DFT results

When In2Te5 [I4/m] is calculated with rev-vdW-DF2, the lowest zone-centre optic mode frequency (negative when imaginary) is 44.70 cm^-1.
When CuMgS2 [P-4m2] is calculated with LDA, the lowest zone-centre optic mode frequency (negative when imaginary) is 89.06 cm^-1.
When a freestanding sheet of GaSBr (+0.5% equibiaxial in-plane strain) is calculated with PET-MAD-S 1.6 (machine-learned potential), the lowest zone-centre optic mode frequency (negative when imaginary) is 43.20 cm^-1.
We ran PET-OMat-S (machine-learned potential) on SnSb [P6/mmm] (at 1.5 GPa) and found that its lowest zone-centre optic mode frequency (negative when imaginary) is 44.22 cm^-1.
When a freestanding sheet of As<sub>2</sub>Te<sub>3</sub> (+1.6% equibiaxial in-plane strain) is calculated with PBEsol, the lowest zone-centre optic mode frequency (negative when imaginary) is 36.86 cm^-1.
When Sr2HfRuO6 [C2/m, #12] is calculated with MACE-MPA-0 (machine-learned potential), the lowest zone-centre optic mode frequency (negative when imaginary) is 55.53 cm^-1.
We ran PBE on a sheet of TaMoSe4 (-3% uniaxial strain in its plane, at right angles to a shortest lattice vector) and found that its lowest zone-centre optic mode frequency (negative when imaginary) is -54.16 cm^-1.
We ran PBE on the magnesium titanium oxide MgTiO<sub>3</sub> [R3m] and found that its lowest zone-centre optic mode frequency (negative when imaginary) is -84.26 cm^-1, its ε<sub>∞</sub> (isotropic average) is 4.940, its orientationally averaged refractive index in the long-wavelength limit is 2.223 and its signed birefringence (n<sub>ε</sub> − n<sub>ω</sub>) is -0.174. In the lab, MgTiO3 (geikielite (hexagonal), R-3) shows a refractive index of 2.19 (mean index).
We ran PET-MAD-S 1.6 (machine-learned potential) on the lutetium silver niobium oxide LuAgNb<sub>4</sub>O<sub>12</sub> [P-1] and found that its lowest zone-centre optic mode frequency (negative when imaginary) is 38.69 cm^-1.
We ran r2SCAN on the barium yttrium niobium oxide Ba<sub>2</sub>YNbO<sub>6</sub> [Fm-3m] and found that its lowest zone-centre optic mode frequency (negative when imaginary) is -78.39 cm^-1.
When cubic LaH<sub>2</sub> is calculated with PBEsol, the lowest zone-centre optic mode frequency (negative when imaginary) is 838.9 cm^-1.
When PbYPO [P4/mmm] is calculated with MACE-MPA-0 (machine-learned potential), the lowest zone-centre optic mode frequency (negative when imaginary) is -185.5 cm^-1.
When TiW [Cmmm] (-3% biaxial strain in the (001) plane) is calculated with EAM (force field), the lowest zone-centre optic mode frequency (negative when imaginary) is 102.8 cm^-1.
We ran PET-MAD-S 1.6 (machine-learned potential) on Ge2Si [Imm2] (at 2 GPa) and found that its lowest zone-centre optic mode frequency (negative when imaginary) is 89.39 cm^-1.
We ran PET-MAD-S 1.6 (machine-learned potential) on the strontium hafnium chloride SrHfCl<sub>2</sub> [P-3m1] and found that its lowest zone-centre optic mode frequency (negative when imaginary) is 61.45 cm^-1.
When CuPt-ordered InGaSb2 [R3m] (-1.6% biaxial strain in the (0001) plane) is calculated with PET-MAD-S 1.6 (machine-learned potential), the lowest zone-centre optic mode frequency (negative when imaginary) is 39.54 cm^-1.
When β-PbO<sub>2</sub> ([110] axis strained uniaxially by -0.8%) is calculated with PBE, the lowest zone-centre optic mode frequency (negative when imaginary) is 28.10 cm^-1.
We ran MACE-MPA-0 (machine-learned potential) on RhCo11 [Pmm2] and found that its lowest zone-centre optic mode frequency (negative when imaginary) is 72.75 cm^-1.
We ran PBEsol on Al3S4 [Fd-3m] and found that its lowest zone-centre optic mode frequency (negative when imaginary) is 124.9 cm^-1.
When θ-TaN [P-6m2] is calculated with CHGNet 0.3.0 (machine-learned potential), the lowest zone-centre optic mode frequency (negative when imaginary) is 393.9 cm^-1.
We ran PBEsol on ordered CsCl<sub>0.5</sub>Br<sub>0.5</sub> [P4/mmm] ((001) biaxial strain, ε = -1.5%) and found that its lowest zone-centre optic mode frequency (negative when imaginary) is 36.96 cm^-1, its ε<sub>∞</sub> (isotropic average) is 3.132, its orientationally averaged refractive index in the long-wavelength limit is 1.770 and its signed birefringence (n<sub>ε</sub> − n<sub>ω</sub>) is 0.007.
When rutile TiO<sub>2</sub> ((001) biaxial strain, ε = -1%) is calculated with GFN1-xTB (tight binding), the lowest zone-centre optic mode frequency (negative when imaginary) is -178.7 cm^-1.
When Pd<sub>4</sub>GePb [P-6m2] is calculated with SevenNet-l3i5 (machine-learned potential), the lowest zone-centre optic mode frequency (negative when imaginary) is 12.22 cm^-1.
We ran PET-OMat-S (machine-learned potential) on cubic ZrPbO<sub>3</sub> and found that its lowest zone-centre optic mode frequency (negative when imaginary) is -128.4 cm^-1.